DFT results

Task: estimate the DFT-r2SCAN result for Ca3Pd2In3Ge [P31m].
Answer: lattice parameter a 7.645 Å and lattice constant c 4.107 Å

Q: What does DFT-r2SCAN give for Y substituting for Ca in BaCaS2 [P63/mmc] (1 in 8)?
A: The lattice parameter a is 4.198 Å, the lattice constant c is 14.30 Å, the mean distance between the dopant and its 6 nearest neighbours is 2.814 Å and the ΔV/V (per-atom volumes) is -0.907 %.